Within RPBE//rev-vdW-DF2, SiH2I* on N(CH3)2-precovered Si-terminated t-MoSi2(112) (4.0 N(CH3)2 per nm²) (1.24 nm² cell) (remark: the same calculation in rev-vdW-DF2 missed its lab check on clean surfaces) is found to have an energy of formation from SiH4(g), HI(g) and H2(g) of -0.06 eV and a change in adsorption energy relative to the clean surface (positive = weaker binding) of 1.07 eV.

Within rev-vdW-DF2, the reaction Ni(tmeda)Cl2(g) + 8/3 SiH3N(CH3)2(g) → NiSi2(s) + tmeda(g) + 2/3 SiHCl3(g) + 8/3 HN(CH3)2(g) + 7/3 H2(g) (tmeda: tetramethylethylenediamine) (remark: this method missed its lab check, putting depositions too far uphill) is found to have a reaction energy without zero-point or thermal corrections of -1.68 eV, a Gibbs free energy of reaction at 200 °C and 1 bar partial pressure of each gas of -3.50 eV, a Gibbs free energy of reaction at 300 °C and 1 bar partial pressure of each gas of -3.87 eV and a Gibbs free energy of reaction at 400 °C and 1 bar partial pressure of each gas of -4.24 eV.

The Zr_Si–Na_i center in α-quartz SiO2 [P3_221] (charge 0, spin 1/2, about C1 symmetry, nucleus: Na with 6 O at 2.14 to 2.47 Å, part of the defect, 3.16 Å from the atom with the most spin) was studied in DD-PBE0 on HSE06 geometries (remark: this charge is never the stable one; the sign means little, as η is near 1), where its ²³Na quadrupolar coupling constant CQ equals 5.46 MHz.

layered hexagonal ZnO alloyed with Na and Ga (4.17% and 4.17% of the cation sublattice, respectively), flat layers imposed (stress-free, one quasi-random Zn44Na2Ga2O48 cell) was studied in HSE06 on r2SCAN+rVV10 geometries (remark: this method missed its lab check), where its calculated band-gap energy (counting any defect levels) equals 2.59 eV.